First-principles data

formula  symmetry  theory  result
FrNa2NbO4  I-42m  r²SCAN  formation energy per atom -2.34 eV per atom
Sc2Ni6C  Fm-3m  r²SCAN  Re ε_r at 633 nm wavelength -0.16; imaginary part of the dielectric function at 633 nm 20
Fe2 S3 Sb1  Pm  r²SCAN  Drude plasma frequency 1.77 eV; rms band velocity at the Fermi level 2.93 ×10⁵ m/s; product of resistivity and mean free path 48.4 ×10⁻¹⁶ Ω m²; minimum unscreened plasma frequency 1.13 eV; largest principal plasma frequency 2.24 eV; ρλ along the most favorable axis 29.1 ×10⁻¹⁶ Ω m²
Cd4 K1 O12 V3  Cc  r²SCAN  average Bader volume of K 19.0 Å3; average Bader volume of Cd 14.9 Å3; average Bader volume of V 7.5 Å3; average Bader volume of O 14.9 Å3